With HSE06 + SOC, we obtain for conduction-band electrons in Ag3Sn2Si3P6 (I-43m) a Seebeck coefficient at 900 K (doping 1e+18 per cm³) of -19 μV/K, a Seebeck coefficient at 900 K (doping 1e+19 per cm³) of -111 μV/K, a Seebeck coefficient at 900 K (doping 1e+20 per cm³) of -255 μV/K and a Seebeck coefficient at 900 K (doping 1e+21 per cm³) of -118 μV/K.